Computed values

With r2SCAN+rVV10, we obtain for a lone Cu adatom on an Zn-doped Cu(111) surface (1/4 of top-layer sites substituted) (remark: the added element's arrangement is assumed) an adatom–Cu bond length (shortest) at the lowest-barrier diffusion transition state of 2.27 Å, a h_TS of the easiest hop (zero at the clean surface's outermost atom) of 1.70 Å, a q_Bader(TS), lowest-barrier hop of 0.01 e and an unsigned Hirshfeld spin moment of the adatom in the transition state for the easiest hop of 0.00 μB.